Calculated properties

Calculations on the reaction N-H* + GaMe3 → N-GaMe2* + CH4 (first ligand exchange) on α-cristobalite SiO₂(101) with a surface NH₂ density of 4.9 nm⁻² (calculated in a cell of 1.63 square nanometers) with HSE06-D3(BJ)//r2SCAN+rVV10 (remark: not checked against measurements; the surface is metastable, as it has a lower form) yield an adsorption energy before reaction (negative if bound) of -1.15 eV, a reaction energy (from the separated reactants to the separated products) of -1.12 eV, a reaction energy (from the separated reactants to the separated products, at the best site found) of -1.36 eV, a reaction energy (from the separated reactants to the adsorbed products, before desorption) of -1.36 eV and a desorption energy of the gaseous product of 0.24 eV. With HSE06-D3(BJ)//r2SCAN+rVV10 with a CCSD(T) cluster correction, we obtain for the reaction H(g) + F* → HF(g) (abstraction by a radical) at a surface Si atom on F-terminated Si(111) (cell cross-section 1.15 nm² parallel to the surface) (remark: not checked against measurements) an adsorption energy before reaction (negative if bound) of -0.01 eV, a reaction energy (from the separated reactants to the separated products) of -0.30 eV, a reaction energy (from the separated reactants to the adsorbed products, before desorption) of -0.51 eV and a desorption energy of the gaseous product of 0.21 eV. Calculations on the reaction SiH3Cl(g) → SiH3* + Cl* (dissociative adsorption) at the two atoms of one dimer (bare Ge and bare Ge) on 2×1-reconstructed Ge(001), otherwise Cl-terminated (cell cross-section 2.56 nm² parallel to the surface) with r2SCAN+rVV10 (remark: not checked against measurements) yield an adsorption energy before reaction (negative if bound) of -0.72 eV and a reaction energy (from the separated reactants to the product) of -1.57 eV. With rev-vdW-DF2//r2SCAN+rVV10, we obtain for the ligand transfer F* + AlCl(CH3)2 → CH3* + AlFCl(CH3), which hands CH3 to a top Al atom (originally bonded to 5 F) on α-phase AlF₃(112̄0) (simulation cell with a 1.39 nm² cross-section parallel to the surface) (remark: not checked against measurements) an adsorption energy before reaction (negative if bound) of -2.00 eV, a reaction energy (from the separated reactants to the separated products) of -0.18 eV, a reaction energy (from the separated reactants to the adsorbed products, before desorption) of -2.19 eV and a desorption energy of the gaseous product of 2.02 eV.